Simulation summary

Task: estimate the r2SCAN+rVV10 result for Se on S's site in free-standing monolayer 2H-MoS2 (remark: not checked against measurements).
Answer: E_f (q = 0) vs. solid Se and α-S 0.36 eV

Q: What does r2SCAN+rVV10 give for N on S's site beside N on S's site in the same plane in free-standing monolayer 2H-WS2 (remark: a lower bound, as the guest's own compounds aren't counted; not checked against measurements)?
A: The formation energy of the neutral defect under W-rich conditions, with μ_N referenced to N2 gas is 0.56 eV and the formation energy of the neutral defect under S-rich conditions, with μ_N referenced to N2 gas is 3.10 eV.